{"formula": "AlFI2 on Al/Rh-terminated RhAl(110)", "xc": "rev-vdW-DF2", "remark": "a bond is so stretched that an adsorbate may be little more than its pieces; some starts fell apart, so it may be short-lived", "zero-point energy change on adsorption [eV]": 0.01, "net Bader charge on the adsorbate [e]": 0.34, "work function change on adsorption (one adsorbate per 1.01 nm²) [eV]": 0.11, "highest harmonic wavenumber of the adsorbate [cm-1]": 821}